Calculated properties

Crystal; Space group; Method; Remark; ΔH_f [eV/atom]
NbNiCuAl; F-43m, No. 216; hybrid DFT (HSE06); doubtful: it includes the strain energy of another functional's geometry; -0.3